DFT results

DFT (LDA) run on GeBiSbTe₄ (space group Cm, No. 8), atomically thin sheet, 1L nanosheet (remark: doubtful) finished: ionization energy = 5.39 eV
DFT (LDA) run on CuZr₂Sb₃ (space group P4̄m2, No. 115) finished: density of states within about 0.4 eV of the Fermi level = 0.570 states/eV per atom
HSE06@PBE run on 1T-HfS2 (space group P-3m1) finished: calculated smallest direct gap = 2.776 eV
DFT-PBEsol run on InBi, (100)-cut slab, ca. 12 Å thick, outermost bismuth exchanged for antimony finished: density of states within about 0.2 eV of the Fermi level = 0.437 states/eV per atom